Simulation summary

Compound  Space group  System  Method  Remark  Result
La2TiIr4Ge3  C222  Co substituting for Ir (site 1 of 3), 1 in 12  r2SCAN  -  substitution energy E_sub 1.0 eV
Ba3HfSn2O9  P-3m1  Na substituting for Ba (site 2 of 2), 1 in 9  HSE06  doubtful  net spin magnetic moment per cell 0.973 μ_B